Compound, Symmetry, System, Functional, Remark, Energy of substitution [eV]
tau-MnAl, P4/mmm, "V substituting for Al, 1 in 16", r2SCAN meta-GGA, doubtful, 0.17